compound & case & method & remark & ¹¹⁵In NQCC (C_Q) [MHz] \\
\hline
InGaZnO$_{4}$ in the amorphous phase & In atom (bonded to 5 O; 3.82 Å from the defect) at interstitial H (charge -1; as H on metal; nearest metals Zn at 1.6 Å, Ga at 1.9 Å, Zn at 2.7 Å, Zn at 3.0 Å and Zn at 3.6 Å) & HSE06 on r²SCAN geometries & such values missed their lab check, which had only other elements; a learned potential made the glass; usually not the lowest form at this charge & 201 \\